First-principles data

formula  symmetry  case  theory  remark  result
(110)-oriented cubic V₃W surface  Fm-3m  10.6 Å thick film  r2SCAN  -  surface energy γ 2.85 J/m²
CaLa2ThN4  I4/mmm  (100) surface, 7.7 Å film  PBEsol  -  theoretical VBM–CBM gap 1.09 eV
Pt5Ag3  Cm  Al substituting for Pt (site 1 of 3), 1 in 20  PBEsol  -  density of electronic states g(E) within roughly 0.4 eV on either side of the Fermi level 0.693 states/eV per atom
(101)-oriented tetragonal RuNi₄Al₅ surface  P4/mmm  11.4 Å thick film  PBEsol  -  E_vac − EF 4.44 eV
tetragonal V₁₄MoIr  P4/mmm  -  HISS  -  density of electronic states g(E) within roughly 0.4 eV on either side of the Fermi level 1.044 states/eV per atom
rhombohedral CsCaN₃O₆  R3  neutral Cs self-interstitial, supercell of 44 atoms  HSE06  -  theoretical widest gap in the density of states around EF 3.789 eV; theoretical E_LUMO − E_HOMO 0.000 eV; total spin magnetic moment of the cell 1 Bohr magnetons; largest local spin magnetic moment μ_spin 0.083 Bohr magnetons
rhombohedral YCd₂SbO₆  R3  substitutional Sn on the Sb site, 1/4 substitution  r2SCAN+D3(BJ)-ATM  -  energy of substitution 1.77 eV
tetragonal ZrNi₅As  P4/mmm  substitutional Sn on the As site, 1/4 substitution  vdW-DF-cx  -  density of electronic states g(E) within roughly 0.4 eV on either side of the Fermi level 0.422 states/eV per atom
monoclinic Na₆LaLuAs₄  C2/m  -  LDA  doubtful: it includes the strain energy of another functional's geometry  enthalpy of mixing ΔH_mix from the P-3m1 end members Na₃LaAs₂ and Na₃LuAs₂ 10.78 meV/atom
tetragonal LiCuAlGaSe₄  I-4  -  PBEsol+U  -  average electron effective mass 0.16 m0
rhombohedral Y₂CBr₂  R-3m  substitutional Si on the C site, 1/7 substitution  rVV10  -  energy of substitution 0.57 eV
Hf2Ti2VSe10  C2/m  -  rVV10  -  density of electronic states g(E) within roughly 0.4 eV on either side of the Fermi level 0.386 states/eV per atom; near-EF spin polarization 45.73 %; arithmetic mean of the Voigt and Reuss shear moduli 20.69 GPa; Young's modulus E in the Hill approximation 52.40 GPa; largest local spin magnetic moment μ_spin 1.231 Bohr magnetons; VRH Poisson's ratio 0.266